First-principles data

With B3LYP-D4/C-PCM, we obtain for the second intermediate in the aqueous cleavage of the Si-Si bond of SiH2F-SiH3 (a cluster model of silicon) by HF2⁻ (3 further explicit waters, etchant at 1 mol/L, associative path; at this point: with the bond broken and a new group on the center) a Si-Si distance (bond to the leaving group) of 3.818 Å. With B3LYP-D4/C-PCM, we obtain for the first transition state in the aqueous cleavage of the Si-Si bond of Si(SiH3)(SnH3)(OH)-SiH3 (a cluster model of SiGeSn) by HF (3 further explicit waters, etchant at 1 mol/L, associative path; at this point: Si-F forms and 2 H transfers) a Si-Si distance (bond to the leaving group) of 2.343 Å, a magnitude of the imaginary frequency of 153 cm-1, a Si-F distance (forming bond) of 2.082 Å and an angle between the forming bond and the bond to the leaving group of 89 degrees. With B3LYP-D4/C-PCM, we obtain for the first transition state in the aqueous cleavage of the Si-Si bond of Si(SiH3)2(OH)-SiH3 (a cluster model of silicon) by F⁻ (3 further explicit waters, etchant at 1 mol/L, associative path; at this point: Si-F forms) a Si-Si distance (bond to the leaving group) of 2.390 Å, a magnitude of the imaginary frequency of 99 cm-1, a Si-F distance (forming bond) of 2.135 Å and an angle between the forming bond and the bond to the leaving group of 177 degrees. With B3LYP-D4/C-PCM, we obtain for the second intermediate in the aqueous cleavage of the Si-Si bond of Si(SiH3)F2-SiH3 (a cluster model of silicon) by F⁻ (3 further explicit waters, etchant at 1 mol/L, associative path; at this point: with the bond broken and a new group on the center) a Si-Si distance (bond to the leaving group) of 3.818 Å.